Calculated properties

## Mg2WPd9 (space group P4/mmm)
BLYP results
density of electronic states g(E) within roughly 0.4 eV on either side of the Fermi level: 0.679 states/eV per atom

## Na2AgCl3 (space group #71)
mBEEF results
remark: doubtful
hole effective mass (harmonic mean over directions): 1.567 m₀

## LaYZn2In2(11-20) slab (space group #164), 4.6 Å thick
AM05 results
density of electronic states g(E) within roughly 0.2 eV on either side of the Fermi level: 0.873 states/eV per atom

## RhPd4Cu5 (space group #123), neutral V_{Cu} (site 2 of 3), 40-atom supercell, elemental reference states
PBEsol results
E_form: 1.4 eV

## 15R-SiC (space group R3m), Li substituting for Si (site 3 of 5), 1 in 35
r2SCAN+D4 results
total spin magnetic moment of the cell: 3 μ_B
largest on-site spin moment: 0.371 μ_B

## Nb2Pd9Bi (space group #123), neutral V_{Nb}, 24-atom supercell, elemental reference states
PBEsol results
E_form: 1.7 eV

## Sc2Ag3Ga2 (space group #12), Zn_{Ga}, 1 out of 8
r2SCAN results
substitution energy E_sub: 0.3 eV

## MgAuP (space group #156), neutral Mg_{Au} (3-fold site), 24-atom supercell, elemental reference states
PBEsol results
E_form: -0.6 eV